Simulation summary

- F-terminated Ge(111), reaction H(g) + F* → HF(g) (abstraction by a radical) at a surface Ge atom, 1.25 nm² surface cell: HSE06-D3(BJ)//r2SCAN+rVV10 with a ωB97M-V cluster correction (remark: r2SCAN+rVV10 missed its lab check on barriers) activation energy from the adsorbed state 0.52 eV, ΔETS with reactants at infinite separation as reference 0.53 eV, reverse barrier from the adsorbed products 2.32 eV, energetic span of the reaction path, desorption included (largest rise from any state to a later one) 0.53 eV
- α-cristobalite SiO2(101) surface with 4.9 single silanol groups/nm², reaction B-O-H* + InMe3 → B-O-InMe2* + CH4 (next cycle's ligand exchange; following O-H* + BCl3 → O-BCl2* + HCl and then O-BCl2* + H2O → O-BCl(OH)* + HCl and then O-BCl(OH)* + H2O → O-B(OH)2* + HCl; the grafted B is bonded to one O of the surface), 1.63 nm² supercell: RPBE//r2SCAN+rVV10 (remark: r2SCAN+rVV10 missed its lab check on barriers) activation energy from the adsorbed state 0.64 eV, saddle-point energy relative to the reactant asymptote 0.70 eV, overall barrier for reaction and desorption, taken as the largest uphill energy difference from any earlier to any later state 0.70 eV
- strained Si(001)-2x1:H (+3.0% in-plane, negative for compression), reaction H* + H* → H2(g) (recombinative desorption; both atoms leave one Si atom) with both atoms from the first of two neighbouring top atoms that aren't dimerised (SiH-H and SiH-H), 2.51 nm² surface cell: HSE06-D3(BJ)//r2SCAN+rVV10 (remark: r2SCAN+rVV10 missed its lab check on barriers; the saddle may be that of another motion) activation barrier, largest rise from a minimum to a saddle 2.00 eV, reverse barrier (largest rise from a minimum to a saddle) 0.15 eV
- amorphous Si3N4 with 4.3 NH2 and 4.3 NH per nm², etch step (*N)2(*NH)SiF + HF(g) + NH3(g) → (*N)2SiF2 + *NH2 + NH3(g) (HF breaking the Si-N back bond (to *NH), with NH3 as the proton's relay), at the Si that starts bonded to F at 1.61, N at 1.70, N at 1.78 and N at 1.82 Å, whose 1.70 Å bond breaks, 1.16 nm² cell: RPBE//r2SCAN+rVV10 (remark: r2SCAN+rVV10 missed its lab check on barriers; a barrierless path may exist; a higher saddle may lie on the way; its edge-sharing tetrahedra may be unusually reactive; one patch of a glass that a learned potential made; one site of one small amorphous model; other bonds change too; the saddle covers only a later part of the step; the saddle may be that of another motion; the surface is metastable, as it has a lower form) kinetic barrier from the starting point of the reaction pathway 4.34 eV, saddle-point energy relative to the separated-reactant asymptote 1.81 eV, overall reaction barrier, taken as the greatest climb from any state to a later one on the energy profile including desorption 4.34 eV